When vanadium incorporated on the Ti sublattice (next to 8 Al and 4 Ti) in Ti3InAl2 (P4/mmm) (substituted fraction x = 1/12) is calculated with r2SCAN, the near-Fermi-level density of states (DOS, window half-width ≈ 0.4 eV) is 0.749 states/eV per atom.
We ran PBEsol on Tl substituting for In (4-fold site) in MgSnIn4S8 (R3m) (1 in 8) and found that its near-Fermi-level density of states (DOS, window half-width ≈ 0.4 eV) is 0.157 states/eV per atom.
When the neutral S vacancy (V_S) (next to 4 Ni) in Ni6AgS8 (R-3) (cell size N_atoms = 30) is calculated with HSE06, the near-Fermi-level density of states (DOS, window half-width ≈ 0.4 eV) is 0.310 states/eV per atom.
When a neutral C-on-N antisite defect (C_N) in TiNb3C2N2 (I4/mmm) (cell size N_atoms = 32) is calculated with OFR2, the near-Fermi-level density of states (DOS, window half-width ≈ 0.4 eV) is 0.401 states/eV per atom.
When Ta substituting for V in VCo7 (Fm-3m) (1 in 4) is calculated with r2SCAN (remark: doubtful), the near-Fermi-level density of states (DOS, window half-width ≈ 0.4 eV) is 0.804 states/eV per atom, the spin polarization P close to the Fermi level is -67.65 %, the net magnetic moment of the simulation cell (spin only) is 38.53 Bohr magnetons and the largest single-site spin moment (m_max) is 2.062 Bohr magnetons.
We ran r2SCAN on In incorporated on the Ru sublattice (In_Ru) in CsCl-type TiRu (substituted fraction x = 1/16) and found that its near-Fermi-level density of states (DOS, window half-width ≈ 0.4 eV) is 0.325 states/eV per atom.
We ran r2SCAN on the neutral Gd vacancy (V_Gd) in GdSnO (P4/nmm) (cell size N_atoms = 24) (remark: doubtful) and found that its near-Fermi-level density of states (DOS, window half-width ≈ 0.4 eV) is 0.294 states/eV per atom.
When SnGe (P-4m2) is calculated with r2SCAN, the near-Fermi-level density of states (DOS, window half-width ≈ 0.4 eV) is 0.096 states/eV per atom.
We ran HSE06 on Re incorporated on the Pt sublattice (Re_Pt) in PtCoO2 delafossite (substituted fraction x = 1/7) and found that its near-Fermi-level density of states (DOS, window half-width ≈ 0.4 eV) is 0.097 states/eV per atom, its spin polarization P close to the Fermi level is -8.71 %, its net magnetic moment of the simulation cell (spin only) is 2.227 Bohr magnetons and its largest single-site spin moment (m_max) is 1.405 Bohr magnetons.
When vanadium incorporated on the Ta sublattice in TaWGe (P31m) (substituted fraction x = 1/9) is calculated with HSE06, the near-Fermi-level density of states (DOS, window half-width ≈ 0.4 eV) is 0.291 states/eV per atom.
We ran r2SCAN on Nb substituting for Sc in ScIrCoGa (F-43m) (1 in 8) and found that its near-Fermi-level density of states (DOS, window half-width ≈ 0.4 eV) is 0.388 states/eV per atom, its spin polarization P close to the Fermi level is 19.97 %, its net magnetic moment of the simulation cell (spin only) is 3.448 Bohr magnetons and its largest single-site spin moment (m_max) is 1.023 Bohr magnetons.
We ran HSE06 on FeAl6Ge2 (P31m) (remark: doubtful) and found that its near-Fermi-level density of states (DOS, window half-width ≈ 0.4 eV) is 0.209 states/eV per atom.